First-principles data

1. wurtzite GaN (P63mc), As on N's site next to Fe on Ga's site, charge -1, spin 2, about C1 symmetry, nucleus: Ga with 4 N at 1.90 to 1.96 Å, 3.27 Å from the atom with the most spin: DD-PBE0 on HSE06 geometries (remark: the isotropic part lacks core polarization) isotropic hf interaction constant a of ⁶⁹Ga 9.62 MHz, b(⁶⁹Ga) (axial hf term, A∥ = a + 2b) 0.70 MHz
2. amorphous gallium-zinc oxide (2:1 Ga:Zn), Ga atom (bonded to 4 O; 3.85 Å from the defect) at an O vacancy (charge 0; the missing O was bonded to 3 Ga; nearest metals Ga at 1.3 Å, Ga at 1.8 Å, Ga at 2.9 Å, Zn at 3.4 Å and Ga at 3.5 Å): DFT-r2SCAN (remark: not checked against measurements; a learned potential made the glass; includes a lasting rearrangement of the glass; with the core hole its sign may differ) Ga 1s binding energy shift in the initial-state approximation, relative to the Ga mean in the pristine film -0.17 eV, Ga 1s binding energy shift without final-state effects, relative to the same atom in the absence of the defect -0.10 eV
3. amorphous GeSe₂ network, reaction Ge-Se + HCl → Ge-Cl + H-Se of one molecule with one Ge-Se bond, for one representative 2.38 Å Ge–Se bond, attacked Ge coordinated by 4 Se, leaving Se by 2 Ge, Ge–Se–Ge angle 80°: r2SCAN+rVV10 (remark: this method missed its lab check on reaction energies; a learned potential made the glass) energy of the product minus that of the free molecule plus the empty glass 0.26 eV
4. bare (0001) β-Si₃N₄, Co atom (bonded to 4 C and Co) of intact adsorbed dicobalt hexacarbonyl tert-butylacetylene, adsorbed at an areal density of 0.67/nm²: r2SCAN ΔSCF on r2SCAN+rVV10 geometries (remark: not checked against measurements; the surface is metastable, as it has a lower form; partly dissociated, with a bond stretched by over 18%; at best metastable, as a reacted form is lower; a bond of the surface opens; less sure for a transition metal in a compound) core-level Co 2p3/2 binding-energy shift (relative to Co bonded to 5 C and Co in gaseous CCTBA) -0.70 eV, initial-state part of the Co 2p3/2 shift (relative to Co bonded to 5 C and Co in gaseous CCTBA) 0.41 eV, final-state (screening) part of the Co 2p3/2 shift (relative to Co bonded to 5 C and Co in gaseous CCTBA) -1.11 eV
5. amorphous indium gallium zinc oxide with an atomic ratio of In:Ga:Zn = 1:4:1, O atom (of a hydroxyl; neighbours Ga at 1.85 Å (which has 4 O), Ga at 2.10 Å (5 O), In at 2.37 Å (5 O); H at 1.014 Å; 1.01 Å from the defect) at interstitial H (charge -1; as a hydroxyl; nearest metals Ga at 2.2 Å, Ga at 2.7 Å, Ga at 2.7 Å, Ga at 2.8 Å and In at 3.0 Å): HSE06 ΔSCF on r2SCAN geometries (remark: a learned potential made the glass; metals trap two of the electrons, and in HSE06 such forms are almost never as stable as charge +1; includes a lasting rearrangement of the glass; without the cell's charged background, about 0.2 eV higher per unit of positive charge) O 1s binding energy relative to the average for oxygen in the defect-free film 0.50 eV
6. gas-phase abstraction Ru(EtCp)(dmpd) + F → Ru(cyclo[C(CHCH3)CHCHCHCH])(dmpd) + HF, dmpd: 2,4-dimethylpentadienyl: PW6B95-D3(BJ)//ωB97X-D3(BJ) (remark: the same calculation in ωB97M-V missed its lab check on activation energies) enthalpy barrier at 298 K with respect to the free reactants on the doublet potential energy surface -140.3 kJ/mol
7. clean Ge(001)-(2×1) apart from the reaction site, reaction C3H7* → H* + C3H6(g) (β-hydride elimination; the group's β H atom goes to a surface Ge atom that is two bonds from its site) at the two atoms of one dimer (Ge-C3H7 and Ge-H), surface cell area 2.56 nm²: HSE06-D3(BJ)//r2SCAN+rVV10 (remark: not checked against measurements) activation energy barrier (Ea) 1.81 eV, reverse barrier from the adsorbed products 0.62 eV, ΔE‡_overall, largest rise from any state to a subsequent one, desorption step included 2.03 eV
8. amorphous In-Ga oxide (In:Ga = 2:1), O atom (bonded to 2 In and 1 Ga; 3.18 Å from the defect) at interstitial H (charge +1; as a hydroxyl; nearest metals Ga at 2.3 Å, In at 2.4 Å, Ga at 2.6 Å, In at 3.0 Å and In at 3.4 Å): DFT-r2SCAN (remark: not checked against measurements; a learned potential made the glass; without the cell's charged background, about 0.2 eV higher per unit of positive charge; with the core hole its sign may differ) O 1s binding energy shift in the initial-state approximation, relative to the O mean in the pristine film -0.03 eV, O 1s binding energy shift without final-state effects, relative to the same atom in the absence of the defect -0.07 eV